Computed values

gas-phase dissociation Fe(OH)(Me-amd)⁺ → Fe(OH) + Me-amd⁺ (rearranged), Me-amd: N,N'-dimethylacetamidinato | ωB97M-V//ωB97X-D3(BJ) (remark: not checked against measurements; a ground state's spin is unsure) | fragmentation energy at 0 K: 5.12 eV
gas-phase dissociation ZnCl(iPr-amd)⁺ → Zn(iPr-amd) + Cl⁺, iPr-amd: N,N'-diisopropylacetamidinato | ωB97M-V//ωB97X-D3(BJ) (remark: not checked against measurements) | fragmentation energy at 0 K: 10.12 eV
gas-phase dissociation WO2(OMe)2⁺ → WO2(OMe)⁺ + OCH3 | ωB97M-V//ωB97X-D3(BJ) (remark: not checked against measurements) | fragmentation energy at 0 K: 3.34 eV
gas-phase dissociation CH2FCH2F⁻ (in loosely held pieces) → CH2F⁻ + CH2F, parent molecule: 1,2-difluoroethane | ωB97M-V//ωB97X-D3(BJ) (remark: not checked against measurements; the ion is at best metastable; a dipole-bound anion wouldn't show in this basis) | fragmentation energy at 0 K: 2.97 eV